DFT results

formula & space group & method & density of states at the Fermi energy [per eV per atom] \\
\hline
Pt$_{6}$ZnAl & No. 123 & r2SCAN meta-GGA & 0.74 \\